{"compound": "NaLi2PS4", "space_group": "I-4", "system": "Se substituting for S, 1 in 16", "method": "PBE", "lattice parameter along the a axis [Å]": 5.691, "lattice constant c [Å]": 11.08, "average nearest-neighbor distance at the doped site [Å]": 2.229, "relative variation of the volume per atom [%]": 1.028}
{"compound": "WCoP", "space_group": "Pnma", "method": "r²SCAN", "density of states N(E) averaged over approximately E_F ± 0.4 eV [states/eV per atom]": 0.580}